Calculated properties

SrMnPb2 in I4/mmm by DFT-PBE (remark: not the ground state) → magnetization M 0.93 μB per atom
IrCo2Ni in P3m1 by DFT-r2SCAN → magnetization M 1.29 μB per atom
alpha-quartz-type FePO4 in P3121 by SCAN (remark: not the ground state) → magnetization M 0.83 μB per atom
MnFe2Al in I4/mmm, -0.75% equibiaxial strain in (100) by DFT-PBEsol → magnetization M 0.00 μB per atom [measured: unstrained MnFe2Al (L21): saturation moment per atom 0.395 μB (spontaneous magnetisation at 4.2 or 5 K)]
lithium manganese arsenate in Pnma, uniaxial [001] strain of +0.5% by DFT-PBE (remark: not the ground state) → magnetization M 0.71 μB per atom
MnFePtPd in P4mm, keeping the MnFePtNi lattice by DFT-PBE → magnetization M 1.79 μB per atom
RbGdCdSe3 in Cmcm by PBE+U → magnetization M 0.00 μB per atom
Fe5GaC2 in I4/mcm by DFT-PBE → magnetization M 1.06 μB per atom